Task: estimate the PBEsol result for a 6-atom W cluster on the β-Si₃N₄(10-10) surface terminated by 4.5 NH₂ and 4.5 NH per nm² (lowest form found, unreacted with the surface) (remark: the same calculation in r2SCAN+rVV10 missed its lab check; may include a change of the surface itself; rests on an intact structure that is metastable against reacting with the surface).
Answer: binding energy per atom against isolated adatoms (positive if bound) 4.93 eV and energy to detach one atom as an isolated adatom 6.25 eV

Task: estimate the HSE06+D3(BJ)//r²SCAN+rVV10 result for a 2-atom Cu nanocluster on the Ge(100)-(2×1) surface whose dimer atoms are each terminated by one H (lowest form found, unreacted with the surface) (remark: the same calculation in r2SCAN+rVV10 missed its lab check; an atom lies within the surface; includes the cost of raising sunken adatoms to the surface; rests on an intact structure that is metastable against reacting with the surface).
Answer: binding energy per atom against isolated adatoms (positive if bound) 0.53 eV and energy to detach one atom as an isolated adatom 1.07 eV

Q: What does r²SCAN+rVV10 give for a 2-atom Sn cluster on Ti(0001) (lowest form found, unreacted with the surface) (remark: this method missed its lab check; the slab's magnetism may be an artefact)?
A: The binding energy per atom against isolated adatoms (positive if bound) is 0.12 eV, the energy to detach one atom as an isolated adatom is 0.24 eV and the binding energy per atom against free atoms (positive if bound) is 4.43 eV.

Task: estimate the RPBE result for In2 cluster on Cu(111) (lowest form found, unreacted with the surface) (remark: the same calculation in r2SCAN+rVV10 missed its lab check).
Answer: binding energy per atom against isolated adatoms (positive if bound) -0.03 eV, energy to detach one atom as an isolated adatom -0.06 eV and binding energy per atom against free atoms (positive if bound) 2.14 eV

Task: estimate the PBEsol result for a 3-atom Ir cluster on bare bixbyite In2O3(111) (lowest form found, including any reaction with the surface) (remark: the same calculation in r2SCAN+rVV10 missed its lab check; it reacts with the surface, and a lower structure may well be missing).
Answer: binding energy per atom against isolated adatoms (positive if bound) 0.92 eV, energy per atom relative to the bulk metal 2.03 eV and binding energy per atom against free atoms (positive if bound) 6.34 eV

Q: What does rev-vdW-DF2 give for a 5-atom Co cluster on bare Si(100), with buckled dimers (p(2×2)) (lowest form found, unreacted with the surface) (remark: the same calculation in r2SCAN+rVV10 missed its lab check; an atom lies within the surface; rests on an intact structure that is metastable against reacting with the surface; its magnetic state differs between methods)?
A: The binding energy per atom against isolated adatoms (positive if bound) is 0.31 eV, the energy per atom relative to the bulk metal is 0.53 eV, the binding energy per atom against free atoms (positive if bound) is 4.64 eV and the energy to split into adsorbed clusters of 3 and 2 atoms is 1.86 eV.

Task: estimate the r²SCAN+rVV10 result for a 2-atom Ir cluster on TiN(111), with a full layer of NH in the places of the next N (lowest form found, unreacted with the surface) (remark: this method missed its lab check; rests on an intact structure that is metastable against reacting with the surface; an idealized termination).
Answer: binding energy per atom against isolated adatoms (positive if bound) 0.43 eV, energy to detach one atom as an isolated adatom 0.87 eV, energy per atom relative to the bulk metal 4.14 eV and binding energy per atom against free atoms (positive if bound) 3.44 eV

Q: What does PBEsol give for In6 cluster on Ta(110) (lowest form found, unreacted with the surface) (remark: the same calculation in r2SCAN+rVV10 missed its lab check; a larger cell may hold a lower, longer shape)?
A: The binding energy per atom against isolated adatoms (positive if bound) is 0.32 eV, the energy to detach one atom as an isolated adatom is 0.44 eV, the binding energy per atom against free atoms (positive if bound) is 3.41 eV, the energy to split into adsorbed clusters of 4 and 2 atoms is 0.63 eV and the energy to split into adsorbed clusters of 3 and 3 atoms is 0.60 eV.